Computed values

- amorphous GaZnO_x (Ga/Zn = 5/1), O atom (bonded to 3 Ga; 3.37 Å from the defect) at interstitial H (charge -1; as H on metal; nearest metals Ga at 1.5 Å, Ga at 2.7 Å, Ga at 2.8 Å, Ga at 3.2 Å and Zn at 3.4 Å): LAK on r2SCAN geometries (remark: such values missed their lab check; a learned potential made the glass; usually not the lowest form at this charge) ¹⁷O C_Q 5.51 MHz
- amorphous InGaO_x (In/Ga = 2/1), O atom (bonded to 3 In and 1 Ga; 3.87 Å from the defect) at an O vacancy (charge 0; the missing O was bonded to 3 In; nearest metals In at 1.6 Å, In at 1.9 Å, In at 2.3 Å, In at 3.3 Å and In at 3.5 Å): LAK on r2SCAN geometries (remark: such values missed their lab check; a learned potential made the glass) ¹⁷O C_Q -2.55 MHz
- Ga₂O₃ in the amorphous phase, O atom (bonded to 2 Ga at 1.84 to 1.90 Å), no defects, quench #5: HSE06 on r2SCAN geometries (remark: such values missed their lab check; a learned potential made the glass; the sign means little, as η is near 1) ¹⁷O C_Q 5.38 MHz
- non-crystalline In–Ga–Zn oxide with [In]:[Ga]:[Zn] = 5:1:3, O atom (bonded to 1 Ga and 2 Zn at 1.82 to 2.10 Å), no defects, quench #5: DFT (r2SCAN) (remark: such values missed their lab check; a learned potential made the glass) ¹⁷O C_Q 2.26 MHz, electric-field-gradient (EFG) asymmetry η 0.61
- amorphous InGaO_x (In/Ga = 1/5), O atom (bonded to 1 In and 2 Ga; 3.09 Å from the defect) at an O vacancy (charge +2; the missing O was bonded to 1 In and 2 Ga; nearest metals Ga at 1.7 Å, Ga at 2.3 Å, In at 2.5 Å, Ga at 3.0 Å and Ga at 3.2 Å): HSE06 on r2SCAN geometries (remark: such values missed their lab check; a learned potential made the glass) ¹⁷O C_Q 5.02 MHz
- amorphous In-Ga-Zn oxide (In:Ga:Zn = 3:2:1), O atom (bonded to 2 In and 1 Ga; 1.96 Å from the defect) at an O vacancy (charge +2; the missing O was bonded to 1 In and 2 Ga; nearest metals In at 2.3 Å, Ga at 2.3 Å, Ga at 2.4 Å, In at 2.9 Å and In at 3.4 Å): LAK on r2SCAN geometries (remark: such values missed their lab check; a learned potential made the glass; includes a lasting rearrangement of the glass; the sign means little, as η is near 1) ¹⁷O C_Q 5.12 MHz
- amorphous In-Ga-Zn oxide (In:Ga:Zn = 4:2:3), O atom (bonded to 2 In and 1 Ga; 2.45 Å from the defect) at an O vacancy holding one H (charge -1; as H on metal; the missing O was bonded to 2 In and 1 Ga; nearest metals In at 1.8 Å, In at 1.8 Å, Ga at 2.1 Å, In at 3.1 Å and Ga at 3.2 Å): HSE06 on r2SCAN geometries (remark: such values missed their lab check; a learned potential made the glass; it may ionize in a larger cell; metals trap two of the electrons, and in HSE06 such forms are almost never as stable as charge +1) ¹⁷O C_Q 3.51 MHz
- amorphous InZnO_x (In/Zn = 2/1), O atom (bonded to 2 In and 2 Zn; 2.90 Å from the defect) at interstitial H (charge +1; as a hydroxyl; nearest metals In at 2.6 Å, In at 2.6 Å, In at 2.6 Å, In at 2.7 Å and Zn at 2.8 Å): LAK on r2SCAN geometries (remark: such values missed their lab check; a learned potential made the glass; includes a lasting rearrangement of the glass) ¹⁷O C_Q -3.36 MHz
- amorphous GaZnO_x (Ga/Zn = 2/1), O atom (bonded to 2 Ga and 1 Zn at 1.87 to 1.94 Å), no defects, quench #7: DFT (r2SCAN) (remark: such values missed their lab check; a learned potential made the glass) ¹⁷O C_Q 6.43 MHz, electric-field-gradient (EFG) asymmetry η 0.18
- amorphous In2O3, O atom (bonded to 4 In; 3.79 Å from the defect) at interstitial H (charge -1; as H on metal; nearest metals In at 2.1 Å, In at 2.2 Å, In at 2.4 Å, In at 2.5 Å and In at 3.2 Å): DFT (r2SCAN) (remark: such values missed their lab check; a learned potential made the glass; usually not the lowest form at this charge; includes a lasting rearrangement of the glass) ¹⁷O C_Q -2.57 MHz, electric-field-gradient (EFG) asymmetry η 0.88
- non-crystalline In–Ga–Zn oxide with [In]:[Ga]:[Zn] = 1:3:6, O atom (bonded to 2 Ga and 2 Zn at 1.87 to 2.33 Å), no defects, quench #6: DFT (r2SCAN) (remark: such values missed their lab check; a learned potential made the glass) ¹⁷O C_Q -3.04 MHz, electric-field-gradient (EFG) asymmetry η 0.82
- amorphous In-Zn oxide (In:Zn = 1:5), O atom (bonded to 4 Zn; 3.98 Å from the defect) at interstitial H (charge -1; as H on metal; nearest metals Zn at 1.7 Å, Zn at 1.8 Å, Zn at 2.2 Å, Zn at 2.7 Å and Zn at 2.7 Å): DFT (r2SCAN) (remark: such values missed their lab check; a learned potential made the glass; usually not the lowest form at this charge) ¹⁷O C_Q -2.05 MHz, electric-field-gradient (EFG) asymmetry η 0.38
- non-crystalline In–Ga–Zn oxide with [In]:[Ga]:[Zn] = 3:1:2, O atom (bonded to 3 In and 1 Ga; 3.90 Å from the defect) at interstitial H (charge -1; as a hydroxyl; nearest metals Ga at 2.6 Å, In at 2.7 Å, In at 2.7 Å, Zn at 2.8 Å and Zn at 2.8 Å): HSE06 on r2SCAN geometries (remark: such values missed their lab check; a learned potential made the glass; metals trap two of the electrons, and in HSE06 such forms are almost never as stable as charge +1; includes a lasting rearrangement of the glass; the sign means little, as η is near 1) ¹⁷O C_Q 1.01 MHz
- amorphous In-Zn oxide (In:Zn = 1:3), O atom (bonded to 1 In and 4 Zn; 3.95 Å from the defect) at an O vacancy holding one H (charge -1; as H on metal; the missing O was bonded to 1 In and 3 Zn; nearest metals In at 1.5 Å, Zn at 1.8 Å, Zn at 1.9 Å, Zn at 2.2 Å and In at 3.3 Å): DFT (r2SCAN) (remark: such values missed their lab check; a learned potential made the glass; it may ionize in a larger cell; metals trap two of the electrons, and in HSE06 such forms are almost never as stable as charge +1; the sign means little, as η is near 1) ¹⁷O C_Q -1.61 MHz, electric-field-gradient (EFG) asymmetry η 0.99
- non-crystalline In–Ga–Zn oxide with [In]:[Ga]:[Zn] = 2:1:2, O atom (bonded to 2 In and 1 Ga at 1.84 to 2.25 Å), no defects, quench #5: HSE06 on r2SCAN geometries (remark: such values missed their lab check; a learned potential made the glass) ¹⁷O C_Q 4.81 MHz
- non-crystalline In–Ga–Zn oxide with [In]:[Ga]:[Zn] = 4:1:1, O atom (bonded to 3 In; 3.38 Å from the defect) at interstitial H (charge -1; as H on metal; nearest metals In at 1.8 Å, In at 2.1 Å, Zn at 3.0 Å, In at 3.1 Å and In at 3.4 Å): DFT (r2SCAN) (remark: such values missed their lab check; a learned potential made the glass; usually not the lowest form at this charge) ¹⁷O C_Q 4.38 MHz, electric-field-gradient (EFG) asymmetry η 0.17
- non-crystalline In–Ga–Zn oxide with [In]:[Ga]:[Zn] = 2:3:1, O atom (bonded to 2 Ga and 1 Zn; 3.65 Å from the defect) at interstitial H (charge +1; as a hydroxyl; nearest metals Zn at 2.3 Å, Ga at 2.6 Å, In at 2.6 Å, In at 2.7 Å and Ga at 2.9 Å): DFT (r2SCAN) (remark: such values missed their lab check; a learned potential made the glass; the sign means little, as η is near 1) ¹⁷O C_Q 4.40 MHz, electric-field-gradient (EFG) asymmetry η 1
- amorphous InGaZnO4 (cooled at 270 K/ps), O atom (bonded to 1 In, 1 Ga and 2 Zn; 2.81 Å from the defect) at an O vacancy with one H 2.3 Å away (charge -1; as H on metal; the missing O was bonded to 2 In and 2 Zn; the metals nearest to the vacant site are Zn at 1.6 Å, In at 1.8 Å, Zn at 1.9 Å, In at 2.3 Å and Ga at 3.4 Å): DFT (r2SCAN) (remark: such values missed their lab check; a learned potential made the glass; it may ionize in a larger cell; metals trap two of the electrons, and in HSE06 such forms are almost never as stable as charge +1) ¹⁷O C_Q 3.85 MHz, electric-field-gradient (EFG) asymmetry η 0.34
- amorphous InGaO_x (In/Ga = 1/1), O atom (bonded to 3 Ga; 3.95 Å from the defect) at an O vacancy (charge 0; the missing O was bonded to 3 Ga; nearest metals Ga at 1.4 Å, Ga at 1.9 Å, Ga at 2.3 Å, In at 3.4 Å and Ga at 3.7 Å): HSE06 on r2SCAN geometries (remark: such values missed their lab check; a learned potential made the glass) ¹⁷O C_Q 6.39 MHz
- non-crystalline In–Ga–Zn oxide with [In]:[Ga]:[Zn] = 1:2:1, O atom (bonded to 1 In, 1 Ga and 3 Zn; 3.64 Å from the defect) at interstitial H (charge -1; as a hydroxyl; nearest metals Zn at 2.3 Å, Zn at 2.4 Å, Zn at 2.6 Å, Ga at 2.8 Å and Ga at 3.5 Å): LAK on r2SCAN geometries (remark: such values missed their lab check; a learned potential made the glass; metals trap two of the electrons, and in HSE06 such forms are almost never as stable as charge +1; includes a lasting rearrangement of the glass) ¹⁷O C_Q -1.35 MHz
- amorphous InGaO_x (In/Ga = 1/2), O atom (bonded to 3 Ga; 2.92 Å from the defect) at an O vacancy (charge 0; the missing O was bonded to 3 Ga; nearest metals Ga at 1.6 Å, Ga at 1.7 Å, Ga at 2.3 Å, Ga at 2.9 Å and Ga at 3.1 Å): DFT (r2SCAN) (remark: such values missed their lab check; a learned potential made the glass) ¹⁷O C_Q 4.85 MHz, electric-field-gradient (EFG) asymmetry η 0.37
- non-crystalline In–Ga–Zn oxide with [In]:[Ga]:[Zn] = 1:1:4, O atom (bonded to 1 In, 1 Ga and 1 Zn; to 1 In, 2 Ga and 1 Zn without the defect; 2.95 Å from the defect) at interstitial H (charge +1; as a hydroxyl; nearest metals Zn at 2.4 Å, Ga at 2.4 Å, Zn at 2.6 Å, In at 2.7 Å and Ga at 3.3 Å): DFT (r2SCAN) (remark: such values missed their lab check; a learned potential made the glass; includes a lasting rearrangement of the glass) ¹⁷O C_Q 4.36 MHz, electric-field-gradient (EFG) asymmetry η 0.68
- amorphous In-Ga-Zn oxide (In:Ga:Zn = 5:1:6), O atom (bonded to 4 Zn; 2.50 Å from the defect) at an O vacancy holding two H (charge 0; as two H on metals; the missing O was bonded to 4 Zn; nearest metals Zn at 1.9 Å, Zn at 1.9 Å, Zn at 1.9 Å, Zn at 2.2 Å and Ga at 3.5 Å): HSE06 on r2SCAN geometries (remark: such values missed their lab check; a learned potential made the glass) ¹⁷O C_Q 1.25 MHz
- amorphous In-Zn oxide (In:Zn = 1:1), O atom (bonded to 1 In and 2 Zn; 3.44 Å from the defect) at an O vacancy (charge 0; the missing O was bonded to 1 In and 3 Zn; nearest metals In at 1.5 Å, Zn at 1.9 Å, Zn at 2.2 Å, Zn at 2.9 Å and Zn at 3.3 Å): LAK on r2SCAN geometries (remark: such values missed their lab check; a learned potential made the glass) ¹⁷O C_Q 2.40 MHz